formula	space group	system	method	remark	result
CuAu-I ordered InGaAs2	-	V_Ga–Be_Ga center, alloy in an ordered configuration	DFT-HSE06	Be_Ga–v_Ga(0) can rearrange into a lower defect; the host may rearrange around Be_Ga–v_Ga(0); Be_Ga–v_Ga can rearrange into a lower defect; v_Ga can rearrange into a lower defect	pair binding energy (isolated defects minus complex) for EF at the VBM 0.28 eV; pair binding energy (isolated defects minus complex) for neutral defects 0.28 eV
LiSbS2	R-3, rhombohedral	(10-11)-oriented surface, outermost layer Sb, subsurface S, from the bulk band edges	DFT-HSE06	-	VBM depth below vacuum 5.7 eV
Mg2SnGeN4	Pmn21, orthorhombic	(110)-oriented surface, outermost layer GeN, subsurface MgN, from the bulk band edges	DFT-HSE06	-	electron affinity 3.2 eV
Sr3Ir4In4	I-43m, cubic	(211)-oriented surface, outermost layer Sr (out of SrIrIn), subsurface In	DFT-r2SCAN	-	work function Φ 2.9 eV